Calculated properties

bare Ru(0001), reaction [C6H17N2Si]* + HfCp(NMe2)3 → NMe2* + [C6H17N2Si]Hf(C5H5)(NMe2)2* (HfCp(NMe2)3 = (cyclopentadienyl)tris(dimethylamido)hafnium) at a full inhibitor layer of bis(dimethylamino)dimethylsilane (bound by SiMe2(NMe2)2 → SiC6H17N2* + ½ H2; 1.9 per nm²), 1.57 nm² cell, gas at 10 Pa; transition-state theory on r²SCAN+rVV10 (remark: not checked against measurements; a structure isn't fully relaxed; from a constrained structure, not a true saddle; the final products' energy is unknown; with estimated vibrations); base-10 logarithm of the per-site net rate in s⁻¹ at 150 °C, assuming no competing reactions -35.4; base-10 logarithm of the per-site net rate in s⁻¹ at 250 °C, assuming no competing reactions -30.0; base-10 logarithm of the per-site net rate in s⁻¹ at 350 °C, assuming no competing reactions -26.2
TiN(111), with a full layer of NH in the places of the next N, reaction N-H* + RuO4 → N* and (RuO4·H)*, 0.93 nm² cell, gas at 10 Pa; transition-state theory on r²SCAN+rVV10 (remark: this method missed its lab check on sticking probabilities; a structure isn't fully relaxed; includes a rearrangement of the surface; the product can fall back, so it assumes a further step that takes 1 s); base-10 logarithm of the per-site net rate in s⁻¹ at 150 °C, assuming no competing reactions 1.2; base-10 logarithm of the per-site net rate in s⁻¹ at 250 °C, assuming no competing reactions 1.1; base-10 logarithm of the per-site net rate in s⁻¹ at 350 °C, assuming no competing reactions 1.0; base-10 logarithm of the per-site net rate in s⁻¹ at 450 °C, assuming no competing reactions 1.0